First-principles data

A (110)-cut slab of Cu2RuY8 (about 10 Å thick (on the ordered crystal's own axes), with Gd for the outermost Y) was studied in r²SCAN, where its N(E) within ~0.2 eV of E_F equals 0.898 states/eV per atom, its spin polarisation near the Fermi level equals 8.26 % and its maximum local spin moment equals 7.273 μ_B.

Rh25Zr2 (I4/mmm) (middle pair) was studied in r²SCAN, where its shortest Zr–Zr distance equals 3.802 Å.

A neutral vacant Pd site in AsBa2Pd6Si (R-3m) (30-atom cell) was studied in HSE06, where its N(E) within ~0.4 eV of E_F equals 0.307 states/eV per atom.

A sheet of CdZn2Se3 (P21/m) (2 layers) was studied in LDA, where its EA equals 4.52 eV.

A neutral V interstitial in VRuCoSi3 (R3m) (24-atom cell, from the pure elements) was studied in rev-vdW-DF2 (remark: doubtful: it includes the strain energy of another functional's geometry), where its formation energy E_f equals -1.44 eV.

Within HSE06, a neutral vacant Co site (site 2 of 2) in Co3CsO6 (C2/m) (30-atom cell) is found to have a N(E) within ~0.4 eV of E_F of 0.038 states/eV per atom, a spin polarisation near the Fermi level of -90.21 %, a net spin magnetic moment per cell of 9 μ_B and a maximum local spin moment of 1.062 μ_B.

Within SevenNet-0 (machine-learned potential), WMoRu5Ag (Amm2) is found to have a mean atomic volume of 15.1 A^3/atom.

Ca3Ga2Ge4(010) surface (C2/m) (8.2 Å film) was studied in HISS, where its computed electronic band gap equals 0.00 eV.